First-principles data

At the GGA-PBEsol level, the (100) surface of In2GaAs3 [I-4m2] (4.2 Å film) shows a mean distance to the nearest neighbour of 2.507 Å, a distance between the film's outermost nuclei of 3.129 Å and a shortest distance between two atoms of 2.404 Å. According to PBE0@PBE, ordered PbS0.5Se0.5(1 1 0) [P2/m] (11.0 Å film) has an ionization potential of 5.5 eV.